compound & symmetry & functional & result \\
\hline
Zn5Al4 & #139 & DFT (r2SCAN) & states at the Fermi level 0.27 per eV per atom \\
SrPd4Sn2 & I4/mcm & DFT (r2SCAN) & bulk modulus 110 GPa \\
Pd8GeAs2 & #12 & DFT (r2SCAN) & nearest neighbours (Pd–As) 2.43 Å; nearest neighbours (Pd–Ge) 2.51 Å \\
HfNiIrGa & I-4m2 & DFT (r2SCAN) & shear modulus 50.8 GPa; Young's modulus 141 GPa; Poisson ratio 0.38; density 14 g/cm³; hydrostatic bulk modulus 200 GPa; universal anisotropy index 5.9 \\
Sc6NiIr5 & #65 & DFT (r2SCAN) & states at Fermi level with spin-orbit coupling 0.29 per eV per atom; cohesive energy with spin-orbit coupling 6.05 eV/atom \\
YAgW2O8 & #13 & DFT (r2SCAN) & field gradient Vzz (Ag) -3.83 ×10²¹ V/m²; field gradient's asymmetry (Ag) 0.90; field gradient Vzz (Y) 7.86 ×10²¹ V/m²; field gradient's asymmetry (Y) 0.66; field gradient Vzz (W) -24.1 ×10²¹ V/m²; field gradient's asymmetry (W) 0.44 \\
CsAc2AgS4 & Cmcm & r2SCAN+rVV10 & energy above hull 4 meV/atom; cohesive energy 4.93 eV/atom; density 5.66 g/cm³; formation energy with spin-orbit coupling -1.931 eV/atom \\
SrCu4Zn8 & I4/mmm & DFT (r2SCAN) & plasma frequency 5.35 eV; rms Fermi velocity 6.50 ×10⁵ m/s; resistivity times mean free path 12.4 ×10⁻¹⁶ Ω m²; lowest plasma frequency 5.24 eV; highest plasma frequency 5.56 eV; resistivity times mean free path along best axis 10.9 ×10⁻¹⁶ Ω m² \\
K4Np3MoO12 & #12 & r2SCAN+U & electrons per atom (filled shells, K 3p) 6.0; band centre from the valence band top (filled shells, K 3p) -12.76 eV; electrons per atom (filled shells, Np 6d) 1.6; band centre from the valence band top (filled shells, Np 6d) -4.20 eV; electrons per atom (filled shells, Np 5f) 3.6; band centre from the valence band top (filled shells, Np 5f) -2.33 eV \\
Ca2IrPt3Ga4 & #115 & DFT (r2SCAN) & field gradient Vzz (Ca) 0.72 ×10²¹ V/m²; field gradient's asymmetry (Ca) 0.58; quadrupole coupling size (Ca) 0.711 MHz; highest NQR line (Ca) 0.147 MHz \\
Sc3HfZr4 & #31 & DFT (r2SCAN) & elastic constant (C44) 45.0 GPa; elastic constant (C55) 39.7 GPa; elastic constant (C66) 39.9 GPa \\
Ca9Bi3N2 & P-3m1 & r2SCAN+rVV10 & mean Bader charge (Ca) 1.30 e; mean Bader charge (Bi) -2.22 e; mean Bader charge (N) -2.05 e \\
Co2CrSi & #225 & DFT (r2SCAN) & formation energy -0.32 eV/atom \\
Hf & P6/mmm & DFT (r2SCAN) & states at the Fermi level 0.67 per eV per atom \\
Ca3IrCu & #59 & DFT (r2SCAN) & formation energy -0.24 eV/atom \\
C11H15NO & #2 & r2SCAN+rVV10 & electron mass (at 7° from a) 0.94 m_e; electron mass (at 10° from the normal to the ac plane) 3.7 m_e; electron mass (normal to the ab plane) 28 m_e \\
La2CS & #166 & hybrid DFT (HSE06) & theoretical band gap 0.27 eV \\
Ca2CoCuN & P4/mmm & DFT (r2SCAN) & mean Bader basin volume (Ca) 13.6 Å³; mean Bader basin volume (Co) 18.6 Å³; mean Bader basin volume (Cu) 28.1 Å³; mean Bader basin volume (N) 13.6 Å³ \\
Er(HSO4)3-II & - & DFT (r2SCAN) & mean Bader basin volume (Er) 12.3 Å³; mean Bader basin volume (H) 1.5 Å³; mean Bader basin volume (S) 3.5 Å³; mean Bader basin volume (O) 15.7 Å³ \\
ZrPdCuAl & #187 & DFT (r2SCAN) & states at the Fermi level per eV per atom of its element (Zr 4d) 1.25; states at the Fermi level per eV per atom of its element (Pd 4d) 0.20; states at the Fermi level per eV per atom of its element (Cu 3d) 0.18; states at the Fermi level per eV per atom of its element (Al 3p) 0.50 \\
SrCuIn5 & #123 & DFT (r2SCAN) & quadrupole coupling size (Cu) 1.44 MHz; highest NQR line (Cu) 0.718 MHz \\
ZrTaNb2 & #123 & DFT (r2SCAN) & states at Fermi level with spin-orbit coupling 1.55 per eV per atom; cohesive energy with spin-orbit coupling 6.38 eV/atom \\
Ti4Co2AgIn4 & #10 & DFT (r2SCAN) & elastic constant (C44) 63.2 GPa; elastic constant (C55) 45.9 GPa; elastic constant (C66) 54.8 GPa; elastic constant (C15) -15.8 GPa; elastic constant (C25) 1.8 GPa; elastic constant (C35) 4.1 GPa \\
GaTeSe2 & Pm & r2SCAN+rVV10 & theoretical least direct gap with spin-orbit coupling 0.78 eV \\